* IrCo5Ni in I4mm: MACE-MPA-0 (machine-learned potential) bulk modulus B_0 216 GPa
* zinc-blende CdSe in F-43m, Ga substituting for Cd, 1 in 16: HSE06 calculated largest eigenvalue gap in the neighborhood of the Fermi level 1.302 eV, calculated energy of the lowest unoccupied state relative to the highest occupied state 0.000 eV [expt.: undoped CdSe (zincblende, F-43m): band gap 1.7 eV (300 K)]
* SnPt3S4Se4 in Cm, two-dimensional structure, layer count 2: LDA (remark: doubtful) conduction band minimum below the vacuum level 5.30 eV
* D024 TiPd3 in P63/mmc, Ru substituting for Ti (site 1 of 2), 1 in 12: r²SCAN N(E) within ~0.4 eV of E_F 0.385 states/eV per atom, degree of spin polarisation around E_F 2.33 %, net μ_spin per cell 4.171 μ_B, maximum local spin moment 2.489 μ_B
* La3Pd, (100) film, about 7 Å thick, with Y for the outermost La: HSE12s N(E) within ~0.2 eV of E_F 1.001 states/eV per atom
* YbNi2Ge2 in I4/mmm, (100) surface, 4.0 Å film: TASK work function 3.92 eV
* Np2Pd2In in P4/mbm, Ga substituting for In, 1 in 6: GGA-PBEsol (remark: not the ground state) energy of substitution -0.06 eV
* Ag2Cu in P4/nmm, Pb substituting for Ag (13-fold site), 1 in 16: GGA-PBEsol N(E) within ~0.4 eV of E_F 0.288 states/eV per atom